Computed values

We ran PBEsol ΔSCF on r2SCAN+rVV10 geometries on an Al atom (in C3H9Al; bonded to 3 C, and to O of the surface) of the adsorbed product of the step O-SiMe3* + Al2Me6 → O-Al2Me5* + SiMe4 (earlier: SiMe3(NMe2) binds at O-H and loses NMe2 as HNMe2) on α-cristobalite SiO2(101) with 4.9 single silanols per nm² (coverage 0.61 per nm²) (remark: not checked against measurements; the product may have lower forms) and found that its core-level Al 2p3/2 binding-energy shift (relative to Al bonded to 4 C in gaseous Al2Me6) is -0.12 eV. When an Al atom (in AlCl; bonded to Cl, and to 3 O of the surface) of the adsorbed product of the step O-H* + O-AlMeCl* → (O)2AlCl* + CH4 (earlier: AlMe2Cl monomer binds at O-H and loses Me as CH4) on hydroxylated α-Al2O3(0001), with 15.3 bridging OH per nm² (coverage 0.73 per nm²) is calculated with HSE06 ΔSCF on r2SCAN+rVV10 geometries (remark: its lab check passed, but had no case like this; the product may have lower forms), the core-level Al 2p3/2 binding-energy shift (relative to the substrate's own line) is 0.56 eV. When a surface Al atom (bonded to 4 N; 2.4 Å below the surface's top heavy atom; one of 6 alike) of AlN(10-10), with one F on each top Al and one H on each top N is calculated with HSE06 ΔSCF on r2SCAN+rVV10 geometries (remark: its lab check passed, but had no case like this), the core-level Al 2p3/2 binding-energy shift (relative to the substrate's own line) is 0.21 eV. We ran PBEsol ΔSCF on r2SCAN+rVV10 geometries on a surface Al atom (bonded to 6 Ru and 3 Al, and to O of the adsorbate; 0.1 Å above the adsorbate-free surface's top heavy atom) beside intact adsorbed EtCOOH on bare RuAl(110) (coverage 1.00 per nm²) (remark: its lab check passed, but had no case like this) and found that its core-level Al 2p3/2 binding-energy shift (relative to the substrate's own line) is 0.65 eV. When an Al atom (bonded to 2 C, and to 2 Ni of the surface) of intact adsorbed AlHMe2 on bare NiAl(110) surface (coverage 1.08 per nm²) is calculated with r2SCAN ΔSCF on r2SCAN+rVV10 geometries (remark: its lab check passed, but had no case like this; partly dissociated, with a bond stretched by over 18%), the core-level Al 2p3/2 binding-energy shift (relative to the substrate's own line) is -0.17 eV, the initial-state part of the Al 2p3/2 shift (relative to the substrate's own line) is -0.55 eV and the final-state (screening) part of the Al 2p3/2 shift (relative to the substrate's own line) is 0.38 eV.